First-principles data

With optB88-vdW on rev-vdW-DF2 geometries, we obtain for an ordered monolayer of the thiol C6H5F9S (R-SH → RS* + H*, R = 1H,1H,2H,2H-perfluorohexyl, H* on a surface anion) on clean (001) surface of monoclinic HfO2 (packing density 1.9 molecules/nm², 1 per supercell) (remark: this kind of calculation missed its lab check; such changes were mostly too negative; the surface may rebuild to a lower form; includes a rearrangement of the surface) a ΔWF upon coating (vacuum-level offset, band bending not included) of -0.14 eV.
With rev-vdW-DF2, we obtain for an ordered monolayer of the alkyne C10H18 (R-C≡CH → RCC* + ½ H2, R = octyl) on adsorbate-free Ir(111) surface (packing density 4.49 molecules/nm², 2 per supercell) (remark: this kind of calculation missed its lab check; such changes were mostly too negative) a coating-induced work function change of -1.91 eV.
Calculations on an ordered monolayer of the thiol C18H38S (R-SH → RS* + ½ H2, R = octadecyl) on uncoated beta-Mo2N(001) (packing density 5.54 molecules/nm², 1 per supercell) with optB88-vdW on rev-vdW-DF2 geometries (remark: this kind of calculation missed its lab check; r2SCAN+rVV10's magnetism here may be an artefact; such changes were mostly too negative; noisy by about 0.05 eV) yield a coating-induced work function change of -0.67 eV.
Calculations on an ordered monolayer of the phosphonic acid C7H9O3P (R-PO(OH)2 → RPO3H* + H*, R = benzyl, H* on a surface anion) on clean alpha-Al2O3 (0001) (packing density 5.11 molecules/nm², 2 per supercell) with r2SCAN+rVV10 on rev-vdW-DF2 geometries (remark: this kind of calculation missed its lab check; such changes were mostly too negative; protons moved, so the layer isn't quite the equation's product; the molecules pull a cation off the surface, and may etch it) yield a ΔWF upon coating (vacuum-level offset, band bending not included) of -0.68 eV.
With r2SCAN+rVV10 on rev-vdW-DF2 geometries, we obtain for an ordered monolayer of the carboxylic acid C7H6O2 (R-COOH → RCOO* + ½ H2, R = phenyl) on bare CoSi2(111), ending in a Si-Co-Si trilayer (packing density 3.28 molecules/nm², 2 per supercell) (remark: this kind of calculation missed its lab check; such changes were mostly too negative) a coating-induced work function change of -2.60 eV.
Calculations on an ordered monolayer of the alkyne C10H18 (Si-H* + R-C≡CH → Si-CH=CHR*, R = octyl) on H-terminated Si(110) (one H per surface Si atom) (packing density 4.79 molecules/nm², 2 per supercell) with BEEF-vdW on rev-vdW-DF2 geometries (remark: this kind of calculation missed its lab check; such changes were mostly too negative) yield a ΔWF upon coating (vacuum-level offset, band bending not included) of -1.08 eV.
Calculations on an ordered monolayer of the thiol C11H22S (R-SH → RS* + ½ H2, R = undec-10-enyl) on uncoated RuAl(110) substrate (packing density 5.32 molecules/nm², 2 per supercell) with BEEF-vdW on rev-vdW-DF2 geometries (remark: this kind of calculation missed its lab check; r2SCAN+rVV10's magnetism here may be an artefact; such changes were mostly too negative) yield a coating-induced work function change of -0.95 eV.
With r2SCAN+rVV10 on rev-vdW-DF2 geometries, we obtain for an ordered monolayer of the phosphonic acid C6H6F9O3P (R-PO(OH)2 → RPO3H* + ½ H2, R = 1H,1H,2H,2H-perfluorohexyl) on adsorbate-free Pt(111) surface (packing density 3.75 molecules/nm², 1 per supercell) (remark: this kind of calculation missed its lab check; such changes were mostly too negative) a coating-induced work function change of 0.06 eV.
Calculations on an ordered monolayer of the silanetriol C12H28O3Si (O-H* + R-Si(OH)3 → O-Si(OH)2R* + H2O, R = dodecyl) on ZrO2(-111) (monoclinic), hydroxylated, 4.5 bridging OH·nm⁻² (packing density 4.51 molecules/nm², 2 per supercell) with BEEF-vdW on rev-vdW-DF2 geometries (remark: this kind of calculation missed its lab check; such changes were mostly too negative; the silanes aren't cross-linked; includes a rearrangement of the surface) yield a ΔWF upon coating (vacuum-level offset, band bending not included) of 0.79 eV.
Calculations on an ordered monolayer of the phosphonic acid C6H7O3P (R-PO(OH)2 → RPO3H* + ½ H2, R = phenyl) on bare θ-TaN(0001), ending in Ta (packing density 3.84 molecules/nm², 2 per supercell) with optB88-vdW on rev-vdW-DF2 geometries (remark: this kind of calculation missed its lab check; such changes were mostly too negative; noisy by about 0.05 eV; not every molecule is bonded to the surface; a ring has leant over, and binds through its carbons; a proton has passed between the heads, so the equation gives their average form) yield a coating-induced work function change of -0.25 eV.
Calculations on an ordered monolayer of the phosphonic acid C6H7O3P (R-PO(OH)2 → RPO3* + H2, R = phenyl) on adsorbate-free Ag(111) surface (packing density 4.63 molecules/nm², 2 per supercell) with rev-vdW-DF2 (remark: this kind of calculation missed its lab check; such changes were mostly too negative) yield a coating-induced work function change of 0.20 eV.
Calculations on an ordered monolayer of the amine C6H7N (R-NH2 → RNH2*, R = phenyl) on bare Cu(100) (3.94 molecules per nm², 2 per cell) with rev-vdW-DF2 (remark: this kind of calculation missed its lab check; such changes were mostly too negative; not every molecule is bonded to the surface) yield a coating-induced work function change of -1.16 eV.
With rev-vdW-DF2, we obtain for an ordered monolayer of the carboxylic acid C7HF5O2 (R-COOH → RCOO* + ½ H2, R = pentafluorophenyl) on adsorbate-free Ni(111) surface (packing density 3.21 molecules/nm², 2 per supercell) (remark: this kind of calculation missed its lab check; such changes were mostly too negative) a coating-induced work function change of 0.08 eV.
Calculations on an ordered monolayer of the alcohol C4H10O (R-OH → RO* + H*, R = butyl, H* on a surface anion) on uncoated MgO(100) substrate (packing density 3.25 molecules/nm², 2 per supercell) with BEEF-vdW on rev-vdW-DF2 geometries (remark: this kind of calculation missed its lab check; such changes were mostly too negative; protons moved, so the layer isn't quite the equation's product) yield a ΔWF upon coating (vacuum-level offset, band bending not included) of 0.01 eV.
Calculations on an ordered monolayer of the thiol C10H5F17S (R-SH → RS* + ½ H2, R = 1H,1H,2H,2H-perfluorodecyl) on bare WC(0001), ending in W (packing density 2.28 molecules/nm², 1 per supercell) with rev-vdW-DF2 (remark: this kind of calculation missed its lab check; such changes were mostly too negative) yield a coating-induced work function change of -0.86 eV.
With rev-vdW-DF2, we obtain for an ordered monolayer of the thiol C7H8S (R-SH → RS* + H*, R = benzyl, H* on a surface anion) on bare GaN(10-10) (2.43 molecules per nm², 2 per cell) (remark: this kind of calculation missed its lab check; such changes were mostly too negative) a ΔWF upon coating (vacuum-level offset, band bending not included) of -0.36 eV.